| formula | case | method | remark | result |
|---|---|---|---|---|
| adsorbate-free Ru (0001) facet | Ta atom (bonded to 5 Cl, and to 3 Ru of the surface) of intact adsorbed TaCl5, surface coverage 0.99 nm⁻² | r²SCAN ΔSCF on r²SCAN+rVV10 geometries | its lab check passed, but had no case like this; its calibration, in a metal, may not carry over; less sure for a transition metal in a compound | tantalum 4f7/2 electron binding energy below the Fermi level after calibration against a single experimental peak 24.08 eV |
| m-HfO2 | Ag in an interstitial position, spin state with total moment 0 μB for defect charge +1 and 1 μB for defect charge 0 | HISS + one-dimensional multiphonon theory with HSE06 coupling | one charge is never the lowest (negative U); from an extrapolated curve; near or past the s-wave limit, so it only shows fast capture; such values missed their lab check badly, and real capture can be far faster | direct multiphonon electron capture cross-section at room temperature, charge state +1 6.9e-13 cm² |